Computed values

tetragonal RuBi4I2 [I4/m]
functional: r2SCAN and r2SCAN+rVV10
electronic part of the relative permittivity (εel): 11.4
phonon contribution to the static permittivity: 7.83
index of refraction (n): 3.38
refractive index anisotropy (Δn): 0.008
sub-bandgap reflectance: 0.296
electronic polarisability: 44.5 Å³ per formula unit